{"formula": "an isolated pair of neutral Nb and Ir atoms", "case": "lowest electronic state found, relative to the separate atoms", "xc": "scalar-relativistic Hartree-Fock", "remark": "not checked against measurements; lacks spin-orbit coupling, which matters here", "interaction energy ΔE_int at 1.1 Å [eV]": 142.2, "interaction energy ΔE_int at 1.2 Å [eV]": 86.93, "interaction energy ΔE_int at 1.3 Å [eV]": 52.81, "interaction energy ΔE_int at 1.4 Å [eV]": 31.55, "interaction energy ΔE_int at 1.5 Å [eV]": 18.59, "interaction energy ΔE_int at 1.6 Å [eV]": 10.81}
{"formula": "free pair of neutral iron and tin atoms", "case": "lowest-energy state found, with respect to the isolated atoms", "xc": "scalar-relativistic CCSD(T)", "remark": "not checked against measurements", "interaction energy ΔE_int at 0.8 Å [eV]": 380.9, "interaction energy ΔE_int at 1 Å [eV]": 159.7, "interaction energy ΔE_int at 1.1 Å [eV]": 103.6, "interaction energy ΔE_int at 1.4 Å [eV]": 28.03, "interaction energy ΔE_int at 1.6 Å [eV]": 11.47, "interaction energy ΔE_int at 2 Å [eV]": 0.475}
{"formula": "free pair of neutral strontium and bismuth atoms", "case": "lowest-energy state found, with respect to the isolated atoms", "xc": "scalar-relativistic LDA", "remark": "not checked against measurements", "interaction energy ΔE_int at 0.35 Å [eV]": 10647.1, "interaction energy ΔE_int at 0.4 Å [eV]": 7345.6, "interaction energy ΔE_int at 0.45 Å [eV]": 5154.7, "interaction energy ΔE_int at 0.5 Å [eV]": 3690.6, "interaction energy ΔE_int at 0.6 Å [eV]": 2035.7, "interaction energy ΔE_int at 0.7 Å [eV]": 1202.9}
{"formula": "free pair of neutral beryllium and iodine atoms", "case": "lowest-energy state found, with respect to the isolated atoms", "xc": "scalar-relativistic MP2", "remark": "not checked against measurements", "interaction energy ΔE_int at 0.125 Å [eV]": 9673.0, "interaction energy ΔE_int at 0.15 Å [eV]": 7066.8, "interaction energy ΔE_int at 0.2 Å [eV]": 4173.3, "interaction energy ΔE_int at 0.25 Å [eV]": 2632.2, "interaction energy ΔE_int at 0.35 Å [eV]": 1206.2, "interaction energy ΔE_int at 0.4 Å [eV]": 872.4}
{"formula": "free pair of neutral yttrium and niobium atoms", "case": "lowest-energy state found, with respect to the isolated atoms", "xc": "scalar-relativistic ωB97M-V", "remark": "not checked against measurements", "interaction energy ΔE_int at 0.8 Å [eV]": 492.4, "interaction energy ΔE_int at 0.9 Å [eV]": 310.8, "interaction energy ΔE_int at 1 Å [eV]": 197.6, "interaction energy ΔE_int at 1.1 Å [eV]": 125.3, "interaction energy ΔE_int at 1.2 Å [eV]": 79.97, "interaction energy ΔE_int at 1.3 Å [eV]": 50.45}
{"formula": "an isolated pair of neutral Lu and Bi atoms", "case": "lowest electronic state found, relative to the separate atoms", "xc": "scalar-relativistic CCSD(T)", "remark": "not checked against measurements", "interaction energy ΔE_int at 1.1 Å [eV]": 220.7}
{"formula": "an isolated pair of neutral Cu and Rb atoms", "case": "lowest electronic state found, relative to the separate atoms", "xc": "scalar-relativistic r2SCAN", "remark": "not checked against measurements", "interaction energy ΔE_int at 0.25 Å [eV]": 10884.3, "interaction energy ΔE_int at 0.3 Å [eV]": 7110.1, "interaction energy ΔE_int at 0.35 Å [eV]": 4715.1, "interaction energy ΔE_int at 0.4 Å [eV]": 3278.0, "interaction energy ΔE_int at 0.45 Å [eV]": 2354.5, "interaction energy ΔE_int at 0.5 Å [eV]": 1715.0}
{"formula": "free pair of neutral nitrogen and scandium atoms", "case": "lowest-energy state found, with respect to the isolated atoms", "xc": "scalar-relativistic Hartree-Fock", "remark": "not checked against measurements", "interaction energy ΔE_int at 0.9 Å [eV]": 38.90, "interaction energy ΔE_int at 1 Å [eV]": 22.76, "interaction energy ΔE_int at 1.1 Å [eV]": 13.61, "interaction energy ΔE_int at 1.2 Å [eV]": 7.960, "interaction energy ΔE_int at 1.3 Å [eV]": 4.610, "interaction energy ΔE_int at 1.4 Å [eV]": 2.527}
{"formula": "free pair of neutral chromium and iodine atoms", "case": "lowest-energy state found, with respect to the isolated atoms", "xc": "scalar-relativistic PBE0", "remark": "not checked against measurements", "interaction energy ΔE_int at 1.3 Å [eV]": 49.95, "interaction energy ΔE_int at 1.4 Å [eV]": 33.18, "interaction energy ΔE_int at 1.5 Å [eV]": 21.67, "interaction energy ΔE_int at 1.6 Å [eV]": 13.69, "interaction energy ΔE_int at 1.8 Å [eV]": 4.316, "interaction energy ΔE_int at 2 Å [eV]": -0.104}
{"formula": "free pair of neutral carbon and rubidium atoms", "case": "lowest-energy state found, with respect to the isolated atoms", "xc": "scalar-relativistic ωB97M-V", "remark": "not checked against measurements", "interaction energy ΔE_int at 0.4 Å [eV]": 934.7, "interaction energy ΔE_int at 0.45 Å [eV]": 677.5, "interaction energy ΔE_int at 0.5 Å [eV]": 503.9, "interaction energy ΔE_int at 0.6 Å [eV]": 298.2, "interaction energy ΔE_int at 0.7 Å [eV]": 186.1, "interaction energy ΔE_int at 0.8 Å [eV]": 116.6}
{"formula": "an isolated pair of neutral Be and W atoms", "case": "lowest electronic state found, relative to the separate atoms", "xc": "scalar-relativistic MP2", "remark": "not checked against measurements", "interaction energy ΔE_int at 0.45 Å [eV]": 646.2, "interaction energy ΔE_int at 0.5 Å [eV]": 470.8, "interaction energy ΔE_int at 0.6 Å [eV]": 265.1}
{"formula": "free pair of neutral carbon and neon atoms", "case": "lowest-energy state found, with respect to the isolated atoms", "xc": "scalar-relativistic LDA", "remark": "not checked against measurements", "interaction energy ΔE_int at 1.3 Å [eV]": 2.609, "interaction energy ΔE_int at 1.4 Å [eV]": 1.659, "interaction energy ΔE_int at 1.5 Å [eV]": 1.018, "interaction energy ΔE_int at 1.6 Å [eV]": 0.587, "interaction energy ΔE_int at 1.8 Å [eV]": 0.122, "interaction energy ΔE_int at 2 Å [eV]": -0.051}
{"formula": "free pair of neutral helium and manganese atoms", "case": "lowest-energy state found, with respect to the isolated atoms", "xc": "scalar-relativistic r2SCAN", "remark": "not checked against measurements", "interaction energy ΔE_int at 1.2 Å [eV]": 5.683, "interaction energy ΔE_int at 1.3 Å [eV]": 3.862, "interaction energy ΔE_int at 1.4 Å [eV]": 2.720, "interaction energy ΔE_int at 1.5 Å [eV]": 1.993, "interaction energy ΔE_int at 1.6 Å [eV]": 1.518, "interaction energy ΔE_int at 1.8 Å [eV]": 0.967}
{"formula": "free pair of neutral ruthenium and lead atoms", "case": "lowest-energy state found, with respect to the isolated atoms", "xc": "scalar-relativistic PBE0", "remark": "not checked against measurements; lacks spin-orbit coupling, which matters here", "interaction energy ΔE_int at 1.8 Å [eV]": 7.919, "interaction energy ΔE_int at 2 Å [eV]": 1.382, "interaction energy ΔE_int at 2.2 Å [eV]": -1.233, "interaction energy ΔE_int at 2.4 Å [eV]": -2.086}
{"formula": "free pair of neutral argon and strontium atoms", "case": "lowest-energy state found, with respect to the isolated atoms", "xc": "scalar-relativistic MP2", "remark": "not checked against measurements; less sure, as one determinant describes the pair poorly", "interaction energy ΔE_int at 1.1 Å [eV]": 98.10}
{"formula": "free pair of neutral rubidium and mercury atoms", "case": "lowest-energy state found, with respect to the isolated atoms", "xc": "scalar-relativistic MP2", "remark": "not checked against measurements", "interaction energy ΔE_int at 1.8 Å [eV]": 13.01, "interaction energy ΔE_int at 2 Å [eV]": 7.169, "interaction energy ΔE_int at 2.2 Å [eV]": 4.031, "interaction energy ΔE_int at 2.4 Å [eV]": 2.234, "interaction energy ΔE_int at 2.6 Å [eV]": 1.209, "interaction energy ΔE_int at 2.8 Å [eV]": 0.625}
{"formula": "free pair of neutral tungsten and rhenium atoms", "case": "lowest-energy state found, with respect to the isolated atoms", "xc": "scalar-relativistic LDA", "remark": "not checked against measurements", "interaction energy ΔE_int at 0.45 Å [eV]": 7311.9, "interaction energy ΔE_int at 0.5 Å [eV]": 5136.3, "interaction energy ΔE_int at 0.6 Å [eV]": 2589.4, "interaction energy ΔE_int at 0.7 Å [eV]": 1394.8, "interaction energy ΔE_int at 0.8 Å [eV]": 785.2, "interaction energy ΔE_int at 0.9 Å [eV]": 452.5}
{"formula": "free pair of neutral technetium and cesium atoms", "case": "lowest-energy state found, with respect to the isolated atoms", "xc": "scalar-relativistic ωB97M-V", "remark": "not checked against measurements", "interaction energy ΔE_int at 0.8 Å [eV]": 659.2, "interaction energy ΔE_int at 0.9 Å [eV]": 419.8, "interaction energy ΔE_int at 1 Å [eV]": 273.9, "interaction energy ΔE_int at 1.1 Å [eV]": 179.0, "interaction energy ΔE_int at 1.2 Å [eV]": 118.5, "interaction energy ΔE_int at 1.3 Å [eV]": 78.54}
{"formula": "free pair of neutral hydrogen and indium atoms", "case": "lowest-energy state found, with respect to the isolated atoms", "xc": "scalar-relativistic PBE0", "remark": "not checked against measurements", "interaction energy ΔE_int at 1.2 Å [eV]": 1.829, "interaction energy ΔE_int at 1.3 Å [eV]": 0.044, "interaction energy ΔE_int at 1.4 Å [eV]": -1.116}
{"formula": "free pair of neutral boron and cesium atoms", "case": "lowest-energy state found, with respect to the isolated atoms", "xc": "scalar-relativistic PBE0", "remark": "not checked against measurements", "interaction energy ΔE_int at 0.6 Å [eV]": 363.6, "interaction energy ΔE_int at 0.7 Å [eV]": 224.3, "interaction energy ΔE_int at 0.8 Å [eV]": 146.5, "interaction energy ΔE_int at 0.9 Å [eV]": 98.97, "interaction energy ΔE_int at 1 Å [eV]": 67.38, "interaction energy ΔE_int at 1.1 Å [eV]": 45.30}
{"formula": "an isolated pair of neutral Be and Zr atoms", "case": "lowest electronic state found, relative to the separate atoms", "xc": "scalar-relativistic CCSD(T)", "remark": "not checked against measurements", "interaction energy ΔE_int at 0.35 Å [eV]": 996.5, "interaction energy ΔE_int at 0.4 Å [eV]": 709.3, "interaction energy ΔE_int at 0.45 Å [eV]": 514.7, "interaction energy ΔE_int at 0.5 Å [eV]": 381.7, "interaction energy ΔE_int at 0.6 Å [eV]": 223.1, "interaction energy ΔE_int at 0.7 Å [eV]": 138.3}
{"formula": "free pair of neutral tellurium and iodine atoms", "case": "lowest-energy state found, with respect to the isolated atoms", "xc": "scalar-relativistic MP2", "remark": "not checked against measurements", "interaction energy ΔE_int at 2.4 Å [eV]": -1.665}
{"formula": "an isolated pair of neutral Te and W atoms", "case": "lowest electronic state found, relative to the separate atoms", "xc": "scalar-relativistic PBE0", "remark": "not checked against measurements", "interaction energy ΔE_int at 0.4 Å [eV]": 8352.2, "interaction energy ΔE_int at 0.45 Å [eV]": 5771.3, "interaction energy ΔE_int at 0.5 Å [eV]": 4120.5, "interaction energy ΔE_int at 0.6 Å [eV]": 2254.3, "interaction energy ΔE_int at 0.7 Å [eV]": 1289.6, "interaction energy ΔE_int at 0.8 Å [eV]": 761.5}
{"formula": "free pair of neutral cobalt and nickel atoms", "case": "lowest-energy state found, with respect to the isolated atoms", "xc": "scalar-relativistic LDA", "remark": "not checked against measurements", "interaction energy ΔE_int at 0.6 Å [eV]": 601.3, "interaction energy ΔE_int at 0.7 Å [eV]": 333.5, "interaction energy ΔE_int at 0.8 Å [eV]": 194.4, "interaction energy ΔE_int at 0.9 Å [eV]": 115.1, "interaction energy ΔE_int at 1 Å [eV]": 66.66, "interaction energy ΔE_int at 1.1 Å [eV]": 37.55}